Pd2Te3 (R-3c, #167) / HSE06 / calculated band gap 0.0 eV
Sc2At2Cl (C2/m) / r²SCAN+rVV10 / calculated band gap 0.6 eV
Rb3Y2PuO6 (C2/m, #12) / r²SCAN+U / calculated band gap 1.5 eV
BaPdCl4 (Pbcn) / HSE06 / calculated band gap 2.9 eV
LiPr4CuO8 (Cmmm, #65) / r²SCAN (remark: 4f levels left out) / calculated band gap 1.2 eV
MgBeTe2 (P-4m2) / HSE06 / calculated band gap 2.9 eV
Co3MnS4 (P-43m) / r²SCAN / calculated band gap 0.3 eV
Sn2GeBr6 (P-3m1) / HSE06 / calculated band gap 2.4 eV